[GGA-PBEsol] In diffusion along the Σ5(310)[001] STGB in fcc Cu (remark: the same calculation in r2SCAN missed its lab check): energy of substitutional In relative to the lowest-energy In configuration there = 0.00 eV, relative energy of the substitutional In–vacancy pair on Cu sites, referenced to the most stable In state there = 0.40 eV, energy of interstitial or interstitialcy In above the most favourable In configuration there = 0.26 eV